First-principles data

heavily doped InSb (F-43m) with 3.12% substitution of In by Hg ([Hg] = 4.5×10²⁰ cm⁻³), periodic doping, neutral charge state, lattice vectors held at pristine r2SCAN+rVV10 values, SOC off by r²SCAN (remark: not checked against measurements) -> Fermi level below the valence band edge (undoped host with as many holes in jellium) 0.199 eV
Se-site-doped 2H-MoSe₂ (P63/mmc) with an atomic ratio P/(Se + P) of 1% (3.2×10²⁰ cm⁻³), layered crystal in bulk form, neutral dopant superlattice, r2SCAN+rVV10 cell parameters of the undoped host, SOC excluded by LAK on r2SCAN+rVV10 geometries (remark: not checked against measurements) -> Fermi level below the valence band edge (undoped host with as many holes in rigid bands) 0.182 eV, density of states at the Fermi level (undoped host with as many holes in rigid bands) 2.7e+21 per eV per cm³
InAlP₂ (space group P-4m2) in which Be replaces 6.25% of the Al atoms (6.8×10²⁰ cm⁻³), periodically doped ordered alloy, neutral impurities, r2SCAN cell parameters from before doping, excluding SOC by LAK on r2SCAN geometries (remark: not checked against measurements) -> Fermi level below the valence band edge 0.197 eV, Fermi level below the conduction band edge 2.504 eV
arsenic-doped γ-InSe, R3m, with As substituting for 6.25% of the Se atoms (1.1×10²¹ /cm³), bulk layered host, neutral dopants in periodic supercell geometry at the site neighboring 3 In (bottom half of the layer in z), lattice held at undoped r2SCAN+rVV10 values, site sym. 3m, w/o SOC by HSE06 on r2SCAN+rVV10 geometries (remark: not checked against measurements; another form is close in energy, and other methods may prefer it) -> Fermi level below the valence band edge (undoped host with as many holes in jellium) 0.509 eV
S-site-doped 2H-MoS₂ (P63/mmc) with an atomic ratio N/(S + N) of 1.56% (5.8×10²⁰ cm⁻³), layered crystal in bulk form, neutral dopant superlattice, r2SCAN+rVV10 cell parameters of the undoped host, SOC excluded by LAK on r2SCAN+rVV10 geometries (remark: not checked against measurements) -> Fermi level below the valence band edge (undoped host with as many holes in rigid bands) 0.324 eV, density of states at the Fermi level (undoped host with as many holes in rigid bands) 2.9e+21 per eV per cm³
heavily doped CdTe (F-43m) with 1.56% substitution of Te by As ([As] = 2.3×10²⁰ cm⁻³), periodic doping, neutral charge state, lattice vectors held at pristine r2SCAN+rVV10 values, SOC off by TASK on r2SCAN geometries (remark: not checked against measurements) -> Fermi level below the valence band edge (undoped host with as many holes in jellium) 0.081 eV
S-site-doped 2H-WS₂ (P63/mmc) with an atomic ratio N/(S + N) of 1% (3.7×10²⁰ cm⁻³), layered crystal in bulk form, neutral dopant superlattice, r2SCAN+rVV10 cell parameters of the undoped host, SOC excluded by r2SCAN on r2SCAN+rVV10 geometries (remark: not checked against measurements) -> Fermi level below the valence band edge 0.192 eV, Fermi level below the conduction band edge 1.268 eV
cubic BN (F-43m) containing 1.3×10²¹ cm⁻³ substitutional Be on B sites (1.56% site fraction), regularly spaced neutral dopants, constrained to the pristine r2SCAN cell, no SO coupling by TASK on r2SCAN geometries (remark: not checked against measurements) -> Fermi level below the valence band edge (undoped host with as many holes in rigid bands) 0.207 eV, density of states at the Fermi level (undoped host with as many holes in rigid bands) 9.6e+21 per eV per cm³
Mg-doped InAlP₂ (P-4m2, 1.4×10²¹ cm⁻³, 12.5% of Al sites substituted), periodically doped ordered alloy, neutral impurities, r2SCAN cell parameters from before doping, excluding SOC by LAK on r2SCAN geometries (remark: not checked against measurements) -> Fermi level below the valence band edge (undoped host with as many holes in jellium) 0.279 eV
heavily doped GaP (F-43m) with 1.56% substitution of Ga by Cd ([Cd] = 3.9×10²⁰ cm⁻³), regularly spaced neutral dopants, constrained to the pristine r2SCAN cell, no SO coupling by r²SCAN (remark: not checked against measurements) -> Fermi level below the valence band edge 0.129 eV, Fermi level below the conduction band edge 1.921 eV
GaAlAs2 (P-4m2) with C on 3.12% of the As sites (6.8×10²⁰ cm⁻³), ordered alloy, periodic array of neutral dopants, at the undoped r2SCAN lattice, no spin-orbit coupling by HSE06 on r2SCAN geometries (remark: not checked against measurements) -> Fermi level below the valence band edge 0.187 eV, Fermi level below the conduction band edge 1.955 eV
GaAs (F-43m) with Hg on 3.12% of the Ga sites (6.9×10²⁰ cm⁻³), periodic array of neutral dopants, at the undoped r2SCAN lattice, no spin-orbit coupling by TASK on r2SCAN geometries (remark: not checked against measurements) -> Fermi level below the valence band edge (undoped host with as many holes in rigid bands) 0.236 eV, density of states at the Fermi level (undoped host with as many holes in rigid bands) 4.6e+21 per eV per cm³
2H-WS2 (P63/mmc) with Sb on 1% of the S sites (3.7×10²⁰ cm⁻³), bulk layered crystal, periodic array of neutral dopants, at the undoped r2SCAN+rVV10 lattice, no spin-orbit coupling by r2SCAN on r2SCAN+rVV10 geometries (remark: not checked against measurements) -> Fermi level below the valence band edge (undoped host with as many holes in jellium) 0.268 eV
heavily doped AlP (F-43m) with 3.12% substitution of Al by Mg ([Mg] = 7.6×10²⁰ cm⁻³), regularly spaced neutral dopants, constrained to the pristine r2SCAN cell, no SO coupling by HSE06 on r2SCAN geometries (remark: not checked against measurements) -> Fermi level below the valence band edge (undoped host with as many holes in rigid bands) 0.134 eV, density of states at the Fermi level (undoped host with as many holes in rigid bands) 8.2e+21 per eV per cm³
heavily doped InSb (F-43m) with 1.56% substitution of Sb by C ([C] = 2.3×10²⁰ cm⁻³), periodic doping, neutral charge state, lattice vectors held at pristine r2SCAN+rVV10 values, SOC off by TASK on r2SCAN geometries (remark: not checked against measurements) -> Fermi level below the valence band edge 0.127 eV, Fermi level below the conduction band edge 0.405 eV
GaP (F-43m) with 6.25% of the Ga atoms replaced by Zn (1.5×10²¹ cm⁻³), regularly spaced neutral dopants, constrained to the pristine r2SCAN cell, no SO coupling by TASK on r2SCAN geometries (remark: not checked against measurements) -> Fermi level below the valence band edge (undoped host with as many holes in jellium) 0.353 eV
InSb (F-43m) with Ge on 3.12% of the Sb sites (4.5×10²⁰ cm⁻³), periodic array of neutral dopants, at the undoped r2SCAN+rVV10 lattice, no spin-orbit coupling by TASK on r2SCAN geometries (remark: not checked against measurements) -> Fermi level below the valence band edge 0.207 eV, Fermi level below the conduction band edge 0.596 eV
heavily doped InSb (F-43m) with 3.12% substitution of Sb by Si ([Si] = 4.5×10²⁰ cm⁻³), periodic doping, neutral charge state, lattice vectors held at pristine r2SCAN+rVV10 values, SOC off by r²SCAN (remark: not checked against measurements) -> Fermi level below the valence band edge (undoped host with as many holes in jellium) 0.199 eV
heavily doped GaAs (F-43m) with 1.56% substitution of Ga by Hg ([Hg] = 3.4×10²⁰ cm⁻³), regularly spaced neutral dopants, constrained to the pristine r2SCAN cell, no SO coupling by r²SCAN (remark: not checked against measurements) -> Fermi level below the valence band edge (undoped host with as many holes in jellium) 0.143 eV
heavily doped SiGe (F-43m) with 1.56% substitution of Si by Zn ([Zn] = 3.7×10²⁰ cm⁻³), periodically doped ordered alloy, neutral impurities, r2SCAN cell parameters from before doping, excluding SOC by TASK on r2SCAN geometries (remark: not checked against measurements) -> Fermi level below the valence band edge (undoped host with as many holes in jellium) 0.329 eV
S-site-doped 2H-MoS₂ (P63/mmc) with an atomic ratio Sb/(S + Sb) of 1% (3.7×10²⁰ cm⁻³), layered crystal in bulk form, neutral dopant superlattice, r2SCAN+rVV10 cell parameters of the undoped host, SOC excluded by LAK on r2SCAN+rVV10 geometries (remark: not checked against measurements) -> Fermi level below the valence band edge 0.221 eV, Fermi level below the conduction band edge 1.259 eV
heavily doped AlAs (F-43m) with 3.12% substitution of Al by Zn ([Zn] = 6.8×10²⁰ cm⁻³), regularly spaced neutral dopants, constrained to the pristine r2SCAN cell, no SO coupling by TASK on r2SCAN geometries (remark: not checked against measurements) -> Fermi level below the valence band edge (undoped host with as many holes in jellium) 0.144 eV
ZnSe (F-43m) with 6.25% of the Se atoms replaced by P (1.4×10²¹ cm⁻³), regularly spaced neutral dopants, constrained to the pristine r2SCAN cell, no SO coupling by HSE06 on r2SCAN geometries (remark: not checked against measurements) -> Fermi level below the valence band edge (undoped host with as many holes in jellium) 0.238 eV
AlAs (F-43m) with 6.25% of the As atoms replaced by C (1.4×10²¹ cm⁻³), regularly spaced neutral dopants, constrained to the pristine r2SCAN cell, no SO coupling by LAK on r2SCAN geometries (remark: not checked against measurements) -> Fermi level below the valence band edge (undoped host with as many holes in rigid bands) 0.231 eV, density of states at the Fermi level (undoped host with as many holes in rigid bands) 8.9e+21 per eV per cm³
InAlP2 (P-4m2) with C on 3.12% of the P sites (6.8×10²⁰ cm⁻³), ordered alloy, periodic array of neutral dopants, at the undoped r2SCAN lattice, no spin-orbit coupling by LAK on r2SCAN geometries (remark: not checked against measurements) -> Fermi level below the valence band edge (undoped host with as many holes in rigid bands) 0.201 eV, density of states at the Fermi level (undoped host with as many holes in rigid bands) 7e+21 per eV per cm³
GaAlAs₂ (space group P-4m2) in which Cd replaces 3.12% of the Al atoms (3.4×10²⁰ cm⁻³), periodically doped ordered alloy, neutral impurities, r2SCAN cell parameters from before doping, excluding SOC by r²SCAN (remark: not checked against measurements) -> Fermi level below the valence band edge (undoped host with as many holes in rigid bands) 0.122 eV, density of states at the Fermi level (undoped host with as many holes in rigid bands) 4.7e+21 per eV per cm³
Si₃Ge (space group P-4m2) in which B replaces 1.04% of the Si atoms (3.8×10²⁰ cm⁻³), ordered alloy, periodic charge-neutral dopants, site bordering 4 Si, lattice of the undoped alloy from r2SCAN, site point group -42m, no spin-orbit coupling by TASK on r2SCAN geometries (remark: not checked against measurements; another form is close in energy, and other methods may prefer it) -> Fermi level below the valence band edge (undoped host with as many holes in jellium) 0.209 eV
InSb (F-43m) with Be on 1.56% of the In sites (2.3×10²⁰ cm⁻³), periodic array of neutral dopants, at the undoped r2SCAN+rVV10 lattice, no spin-orbit coupling by TASK on r2SCAN geometries (remark: not checked against measurements) -> Fermi level below the valence band edge 0.131 eV, Fermi level below the conduction band edge 0.550 eV
cubic BN (F-43m) containing 2.7×10²¹ cm⁻³ substitutional Be on B sites (3.12% site fraction), regularly spaced neutral dopants, constrained to the pristine r2SCAN cell, no SO coupling by TASK on r2SCAN geometries (remark: not checked against measurements) -> Fermi level below the valence band edge (undoped host with as many holes in rigid bands) 0.329 eV, density of states at the Fermi level (undoped host with as many holes in rigid bands) 1.2e+22 per eV per cm³
Si3Ge (P-4m2) with Be on 6.25% of the Ge sites (7.5×10²⁰ cm⁻³), ordered alloy, periodic array of neutral dopants, at the undoped r2SCAN lattice, no spin-orbit coupling by r²SCAN (remark: not checked against measurements) -> Fermi level below the valence band edge (undoped host with as many holes in jellium) 0.427 eV
heavily doped ZnSe (F-43m) with 3.12% substitution of Se by P ([P] = 6.9×10²⁰ cm⁻³), regularly spaced neutral dopants, constrained to the pristine r2SCAN cell, no SO coupling by HSE06 on r2SCAN geometries (remark: not checked against measurements) -> Fermi level below the valence band edge (undoped host with as many holes in rigid bands) 0.147 eV, density of states at the Fermi level (undoped host with as many holes in rigid bands) 7.1e+21 per eV per cm³
heavily doped InSb (F-43m) with 3.12% substitution of In by Mg ([Mg] = 4.5×10²⁰ cm⁻³), periodic doping, neutral charge state, lattice vectors held at pristine r2SCAN+rVV10 values, SOC off by HSE06 on r2SCAN geometries (remark: not checked against measurements) -> Fermi level below the valence band edge (undoped host with as many holes in jellium) 0.205 eV